Simulation summary

HSE06+D3 run on ZrPtSSe3 (Pm, no. 6) finished: lattice constant a = 6.043 Å, lattice constant b = 3.687 Å, lattice constant c = 6.078 Å, density = 6.809 g/cm³, mean distance to the nearest neighbour = 2.484 Å, β of the conventional cell = 90.42 °
r2SCAN meta-GGA run on ZrSnSe2S2 (P-4, no. 81), at 4.5 GPa finished: lattice constant a = 5.362 Å, lattice constant c = 10.79 Å, density = 4.625 g/cm³, mean distance to the nearest neighbour = 2.446 Å, shortest distance from Se to its first shell of neighbours = 2.519 Å, longest distance from Se to its first shell of neighbours = 2.519 Å
r2SCAN meta-GGA run on Ti2W3 (R-3m, no. 166) finished: lattice constant a = 4.492 Å, lattice constant c = 13.73 Å, density = 13.44 g/cm³, mean distance to the nearest neighbour = 2.705 Å
r2SCAN meta-GGA run on CdAg3 (P63/mmc, no. 194) finished: lattice constant a = 5.861 Å, lattice constant c = 4.832 Å, density = 10.07 g/cm³, mean distance to the nearest neighbour = 2.913 Å, shortest distance from Ag to its first shell of neighbours = 2.907 Å, longest distance from Ag to its first shell of neighbours = 2.957 Å
r2SCAN meta-GGA run on PtCo2CuRuAl5 (Cm, no. 8) finished: lattice constant a = 12.01 Å, lattice constant b = 4.008 Å, lattice constant c = 6.869 Å, density = 7.344 g/cm³, mean distance to the nearest neighbour = 2.442 Å, β of the conventional cell = 123.1 °
r2SCAN+D3(BJ) run on InSbSeTe2 (R-3m, no. 166), R-3m atomic arrangement with 33% mixed pairs finished: lattice constant a = 4.189 Å, lattice constant c = 59.88 Å, density = 6.250 g/cm³, mean distance to the nearest neighbour = 2.925 Å
r2SCAN meta-GGA run on Mn2Co4SiGe (P4/mmm, no. 123), (001) plane strained biaxially by -2% finished: lattice constant a = 3.902 Å, lattice constant c = 5.775 Å, density = 8.430 g/cm³, mean distance to the nearest neighbour = 2.416 Å, shortest distance from Co to its first shell of neighbours = 2.404 Å, longest distance from Co to its first shell of neighbours = 2.964 Å
r2SCAN+rVV10 run on PbSnS2 (P21/m) finished: lattice constant a = 6.262 Å, lattice constant b = 4.126 Å, lattice constant c = 8.333 Å, density = 6.481 g/cm³, mean distance to the nearest neighbour = 2.645 Å, β of the conventional cell = 111.8 °; vs measured: PbSnS2 (teallite, Pnma): density 6.36 g/cm³ (measured specific gravity)